DFT results

At the RPBE level, indium gallium oxide (In3GaO6) (No. 146) (remark: doubtful) shows a hole mass (harmonic mean over directions) of 1.755 m_e.